When a Ga atom (bonded to 4 O; 3.27 Å from the defect) at an O vacancy holding two H (charge 0; as two H on metals; the missing O was bonded to 1 In and 2 Ga; nearest metals In at 1.9 Å, Ga at 2.0 Å, Ga at 2.5 Å, Ga at 3.2 Å and Ga at 3.6 Å) in amorphous InGaZnO_x (In/Ga/Zn molar ratio 2/3/1) is calculated with DFT (r2SCAN) (remark: not checked against measurements; a learned potential made the glass; includes a lasting rearrangement of the glass; with the core hole its sign may differ), the Ga 1s BE shift (initial state only) vs. mean Ga BE of the defect-free film is -0.36 eV and the Ga 1s binding energy shift in the initial-state approximation, relative to the same atom without the defect is 0.03 eV.